Computed values

| Compound | Space group | Case | Theory | Remark | Result |
|---|---|---|---|---|---|
| C2H4CuN8O2 | P-1 | - | r2SCAN+rVV10 and HSE06 | - | static k value 4.5 |
| Cu2InAlTe4 | I-4 | - | r²SCAN | - | ordinary refractive index 3.155; refractive index n_c (E ∥ c) 3.114 |
| ZnMnIn4S8 | Cm | - | r2SCAN+rVV10 and PBEsol+U | - | optical dielectric constant 6.76; ionic dielectric constant 4.20; real part of the refractive index 2.60; linear birefringence 0.032; R (below E_g) 0.197; high-frequency polarizability α_∞ 50.8 Å³ per formula unit |
| GaSiSe | R-3m | - | r2SCAN+rVV10 and r2SCAN | - | wavenumber of the most intense infrared band 206 cm⁻¹; IR intensity of the most intense mode 296 km/mol; combined IR intensity of all vibrational modes 333 km/mol; wavenumber of the highest-lying longitudinal polar phonon 346 cm⁻¹ |
| FeLi2Br4 | Cmmm | - | r2SCAN+U and HSE06 | - | wavenumber of the highest-lying longitudinal polar phonon 318 cm⁻¹ |
| WBaO4 | I4_1/amd | - | r²SCAN | - | Ba phonon band center 104 cm⁻¹; W phonon band center 193 cm⁻¹; O phonon band center 427 cm⁻¹ |
| orthorhombic SnSe | Pnma | calculated at 300 K | r2SCAN+rVV10 | - | third- to second-order force ratio F_3/F_2 in percent at classical thermal displacements 22; percent of heat-carrying phonon scattering due to four-phonon processes 15; off-diagonal contribution to lattice thermal conductivity in percent 4 |
| lecontite (NH4NaSO4·2H2O) | - | - | r2SCAN and r2SCAN+rVV10 | signs depend on the cell's orientation | linear electrooptic coefficient r41 (ionic term) 0.65 pm/V; linear electrooptic coefficient r52 (ionic term) 0.21 pm/V; linear electrooptic coefficient r63 (ionic term) -0.16 pm/V |
| YRh3Si2 | Imma | electrons | r2SCAN+SOC | The undoped crystal's own electrons and holes change the coefficient by 10 μV/K or more up to 10²¹ per cm³ at 300 K, up to 10²¹ at 600 K and up to 10²¹ at 900 K, and the second set's often at heavier doping and lower temperature too. Those values, of which some even have their sign reversed, hang on the overlap, and on giving electrons and holes the same relaxation time | thermoelectric power (TEP) at 300 K with doping of 1e+18 per cubic centimetre 9 μV K⁻¹; thermoelectric power (TEP) at 300 K with doping of 1e+19 per cubic centimetre 9 μV K⁻¹; thermoelectric power (TEP) at 300 K with doping of 1e+20 per cubic centimetre 9 μV K⁻¹; thermoelectric power (TEP) at 300 K with doping of 1e+21 per cubic centimetre 3 μV K⁻¹ |
| InCaF3 | R3m | - | r²SCAN | - | rms vibrational amplitude of calcium along a single axis at T = 298 K 0.102 Å; rms vibrational amplitude of indium along a single axis at T = 298 K 0.138 Å; rms vibrational amplitude of fluorine along a single axis at T = 298 K 0.146 Å |
| K2S5 | P2_12_12_1 | - | r2SCAN+SOC | - | intrinsic charge-carrier density (n_i, 900 K) 3.4e+15 per cm³ |
| Ga6Ba4O12S | I-43m | - | r²SCAN | - | optical dielectric constant 3.03; ionic dielectric constant 7.68; real part of the refractive index 1.74; linear birefringence 0.000; R (below E_g) 0.073; high-frequency polarizability α_∞ 44.3 Å³ per formula unit |
| Nb2ZrZnO8 | P2 | calculated at 300 K | r²SCAN | - | κ_L,a 3.4 W/(m·K); lattice thermal conductivity along the b axis 2.1 W/(m·K); c-axis phonon thermal conductivity k_ph 4.4 W/(m·K) |
| GaCdCuS3 | Cm | - | r²SCAN | - | wavenumber of the highest-lying longitudinal polar phonon 389 cm⁻¹ |
| TaCuO3 | R-3 | conduction electrons | r2SCAN+SOC | The undoped crystal's own electrons and holes change the coefficient by 10 μV/K or more up to 10¹⁸ per cm³ at 900 K, and the second set's often at heavier doping and lower temperature too. Those values hang on the gap, and on giving electrons and holes the same relaxation time. r2SCAN usually makes a gap too narrow. HSE06 gives these bands a gap of 2.93 eV | thermoelectric power (TEP) at 600 K with doping of 1e+18 per cubic centimetre -818 μV K⁻¹; thermoelectric power (TEP) at 600 K with doping of 1e+19 per cubic centimetre -620 μV K⁻¹; thermoelectric power (TEP) at 600 K with doping of 1e+20 per cubic centimetre -421 μV K⁻¹; thermoelectric power (TEP) at 600 K with doping of 1e+21 per cubic centimetre -221 μV K⁻¹ |
| CdMgSe2 | I-42d | calculated at 300 K | r2SCAN+rVV10 | - | lattice thermal conductivity (k_L) 5.2 W/(m·K); isotopically pure lattice thermal conductivity 5.3 W/(m·K); lattice thermal conductivity κ_L for 100 nm grains 2.5 W/(m·K); thermal diffusivity due to phonons 3.6 mm²/s; C_V 1.43 MJ/(m³ K); C_v-weighted anharmonic phonon linewidth as % of frequency 1.2 |